formula & symmetry & theory & result \\
\hline
MgScS2 & R-3m & HISS & elastic tensor component C13 58.18 GPa; elastic tensor component C33 166.6 GPa; elastic tensor component C44 68.12 GPa; isotropic Poisson ratio (VRH) 0.234; polycrystalline longitudinal sound velocity 7.458 km s⁻¹; polycrystalline transverse sound velocity 4.395 km s⁻¹ \\
HfZrO & P3m1 & hybrid DFT (HSE06) & elastic tensor component C13 114.6 GPa; elastic tensor component C33 316.6 GPa; elastic tensor component C44 120.0 GPa; isotropic Poisson ratio (VRH) 0.244; polycrystalline longitudinal sound velocity 5.735 km s⁻¹; polycrystalline transverse sound velocity 3.339 km s⁻¹ \\
HfPt2Ag & I4/mmm & DFT-PBEsol & elastic tensor component C13 177.2 GPa; elastic tensor component C33 321.8 GPa; elastic tensor component C44 114.4 GPa; intraband plasma frequency ω_p (isotropic average) 4.859 eV; ħω_p,ab 4.191 eV; unscreened plasma frequency along c 5.976 eV \\
Li2BaSe2 & P-3m1 & DFT-PBEsol & elastic tensor component C13 24.18 GPa; elastic tensor component C33 75.22 GPa; elastic tensor component C44 26.77 GPa; isotropic Poisson ratio (VRH) 0.235; polycrystalline longitudinal sound velocity 4.019 km s⁻¹; polycrystalline transverse sound velocity 2.364 km s⁻¹ \\
ZrCuAl2 & P4/mmm & DFT-PBEsol & elastic tensor component C13 79.16 GPa; elastic tensor component C33 198.1 GPa; elastic tensor component C44 95.94 GPa; intraband plasma frequency ω_p (isotropic average) 4.701 eV; ħω_p,ab 4.416 eV; unscreened plasma frequency along c 5.223 eV \\
Ca2GeSe3 & P-3m1 & DFT-PBEsol & elastic tensor component C13 39.51 GPa; elastic tensor component C33 92.91 GPa; elastic tensor component C44 47.97 GPa; isotropic Poisson ratio (VRH) 0.236; polycrystalline longitudinal sound velocity 4.830 km s⁻¹; polycrystalline transverse sound velocity 2.839 km s⁻¹ \\
CdAl4As4S & R3m & DFT (r2SCAN) & elastic tensor component C13 38.91 GPa; elastic tensor component C33 145.2 GPa; elastic tensor component C44 32.16 GPa; isotropic Poisson ratio (VRH) 0.277; polycrystalline longitudinal sound velocity 5.597 km s⁻¹; polycrystalline transverse sound velocity 3.110 km s⁻¹ \\
La2IrTe & R-3m & DFT-PBEsol & elastic tensor component C13 54.14 GPa; elastic tensor component C33 106.6 GPa; elastic tensor component C44 37.09 GPa; isotropic Poisson ratio (VRH) 0.310; polycrystalline longitudinal sound velocity 3.618 km s⁻¹; polycrystalline transverse sound velocity 1.897 km s⁻¹ \\